crystal	symmetry	case	functional	remark	computed widest gap near the Fermi level [eV]	computed gap between filled and empty levels [eV]
germanium monosulfide	-	2D sheet	HSE03	-	2.242	2.242
MgSn2O3	P21/m	neutral Mg vacancy, 24-atom cell	r2SCANh	-	0.986	0.447
Al$_3$ScO$_6$	R3, no. 146	N dopant on an O site (site 2 of 2), 8.33% N substitution	WC	-	3.319	0.579
Si$_3$GeC$_4$	P$\bar{4}$3m, no. 215	Li dopant on a Ge site, sublattice concentration 1/4	GGA-PBEsol	doubtful: the moment doesn't fit the electron count, so bands are partly filled on this k-mesh	1.083	0.000